DFT results

- InAg<sub>6</sub>Mg<sub>5</sub> (Immm): DFT-LDA (remark: doubtful: it includes the strain energy of another functional's geometry) energy of formation -0.24 eV/atom
- Rh3Zn2 (R-3m): optPBE-vdW energy of formation -0.07 eV/atom
- CuNiLa<sub>2</sub>Si<sub>4</sub> (Amm2): DFT-LDA density of states within about 0.2 eV of the Fermi level 0.303 states/eV per atom
- GaNiPtPd (P4/nmm): HSE06 hybrid DFT (remark: without LO-TO splitting) top optical phonon 228 cm-1
- BiGaTe<sub>2</sub> (P-1): HSE06 hybrid DFT (remark: doubtful: it includes the strain energy of another functional's geometry) energy of formation -0.11 eV/atom
- Co<sub>8</sub>TiY<sub>3</sub> (R3m), at 2.5 GPa: OFR2 (remark: doubtful) net moment 0.56 μB/atom
- Ir<sub>3</sub>Ba<sub>2</sub>O<sub>8</sub> (C2/m), +1.2% biaxial strain in the (001) plane: r2SCAN meta-GGA (remark: doubtful: the average over energy may be far from the value at the Fermi level itself, and can even change the other way) density of states within about 0.4 eV of the Fermi level 0.449 states/eV per atom
- GaCu<sub>2</sub>BaS<sub>4</sub> (I-42m): SevenNet-0 (machine-learned potential) shear modulus (Hill average) 15.42 GPa, Young's modulus (Hill average) 42.07 GPa, elastic constant C11 77.63 GPa, elastic constant C12 63.39 GPa, elastic constant C13 38.40 GPa, elastic constant C33 53.96 GPa
- strontium pyroantimonate (Cmcm): GGA-PBEsol volume 14.0 Å³/atom
- C<sub>4</sub>H<sub>16</sub>B<sub>5</sub>NO<sub>11</sub> (P1), -0.75% biaxial strain in the (001) plane: r2SCAN+rVV10 (remark: doubtful: the cell isn't fully relaxed) hole mass (harmonic mean over directions) 7.476 m_e, mean in-plane stress, positive in tension -0.216 GPa
- La<sub>6</sub>GeSb<sub>2</sub> (Amm2): GGA-PBEsol density of states within about 0.2 eV of the Fermi level 1.147 states/eV per atom
- niobium(IV) oxide (Fm-3m): r2SCAN meta-GGA Poisson's ratio (Hill average) 0.384, longitudinal speed of sound in a polycrystal 7.523 km/s, transverse speed of sound in a polycrystal 3.262 km/s, elastic Debye temperature 505.3 K; vs measured: NbO2 (low-temperature phase (distorted rutile), I41/a): Debye temperature 596 K (from elastic constants); NbO2 (tetragonal, I41/a): Poisson's ratio 0.318 (298 K, Hill average from single-crystal constants, ultrasonic pulse), longitudinal speed of sound 7.877 km/s (298 K, Hill average from single-crystal constants, ultrasonic pulse), transverse speed of sound 4.041 km/s (296 K, Hill average from single-crystal constants, ultrasonic pulse)
- Ca2MgHgP4 (I-4m2): GGA-PBEsol energy of formation -0.57 eV/atom
- Hf2TiW3C2 (P3m1): GGA-PBEsol density 13.92 g/cm³, mean distance to the nearest neighbour 2.341 Å, lattice constant a 3.026 Å, lattice constant c 14.75 Å, mean distance from the W site to its 3 nearest neighbours 2.117 Å
- AgScInAl (Pmmm), -1.5% uniaxial strain along [010]: r2SCAN meta-GGA volume 19.2 Å³/atom
- AgCl<sub>4</sub> (C2/m): r2SCAN+D3(BJ) (remark: doubtful) density of states within about 0.2 eV of the Fermi level 0.600 states/eV per atom
- Ba2TiSnS6 (P4mm), -0.8% biaxial strain in the (001) plane: SevenNet-0 (machine-learned potential) (remark: doubtful: it relaxed to a cell whose proportions differ from the given one's by over 8%) energy relative to the unstrained cell 0.900 meV/atom, mean in-plane stress, positive in tension -0.678 GPa
- In<sub>2</sub>Pd (Fm-3m): GGA-PBEsol bulk modulus 91 GPa
- CuNpPO (P4/nmm), +2.4% uniaxial strain along [001], other dimensions held: PET-OMat-S (machine-learned potential) energy relative to the unstrained cell 4.291 meV/atom, uniaxial stress, positive in tension 3.959 GPa
- Al<sub>6</sub>Cu<sub>3</sub>Pt (P3m1): GGA-PBEsol density of states within about 0.2 eV of the Fermi level 0.287 states/eV per atom
- C<sub>10</sub>H<sub>8</sub>N<sub>2</sub>S (P-1), at 1.5 GPa: HSE06+D3(BJ) lowest optical phonon at the zone centre (negative if imaginary) 67.82 cm⁻¹
- In<sub>7</sub>Te (Fm-3m), -0.8% uniaxial strain along [111]: HSE06 hybrid DFT energy relative to the unstrained cell 0.008 meV/atom, uniaxial stress, positive in tension -0.175 GPa
- Zn<sub>4</sub>Mg<sub>4</sub>S<sub>7</sub>Se (P3m1), -1.5% biaxial strain in the (10-10) plane: MACE-MPA-0 (machine-learned potential) volume 21.8 Å³/atom
- TaPt<sub>3</sub>TeSe<sub>7</sub> (Pm): HSE06+D3(BJ) density of states within about 0.4 eV of the Fermi level 0.292 states/eV per atom